First-principles data

| Crystal | Symmetry | Case | Functional | Remark | Isotropic hyperfine constant a of yttrium-89 [MHz] | Axial component b of the ⁸⁹Y hyperfine tensor (where A∥ = a + 2b) [MHz] |
|---|---|---|---|---|---|---|
| tetragonal HfSiO4 | I41/amd | yttrium–aluminum defect pair (Y_Hf–Al_Si), charge -1, spin 1/2, about Cs symmetry, nucleus: Y with 8 O at 2.17 to 2.40 Å, part of the defect, 2.28 Å from the atom with the most spin | DD-PBE0 on HSE06 geometries | the isotropic part lacks core polarization | 4.65 | 0.24 |
| cubic Y2O3 | - | chlorine dopant on an oxygen site, charge -1, spin 1, about C1 symmetry, nucleus: Y with 5 O at 2.18 to 2.45 Å and 1 Cl at 2.66 Å, with the most spin | HSE06 | hardly checked against measurements for such a metal; the orbital term is left out, and may be large; the isotropic part lacks core polarization | -44.4 | -2.42 |